Ba6Mg2In (001) (space group Fmmm, orthorhombic), 9.1 Å thick film by PBEsol => surface formation energy 0.40 J/m^2
CuZnOS (11-20) (space group P3m1, trigonal), 5.0 Å thick film by r2SCAN (remark: doubtful: it includes the strain energy of another functional's geometry) => surface formation energy 0.72 J/m^2
Ba2PdGa2 (001) (space group C2/m, monoclinic), 10.6 Å thick film by HSE06 (remark: doubtful: it includes the strain energy of another functional's geometry) => surface formation energy 0.54 J/m^2
Ru2Ni2Cu3 (space group R3m), (11-20) surface, 6.4 Å film by PBEsol => surface formation energy 2.47 J/m^2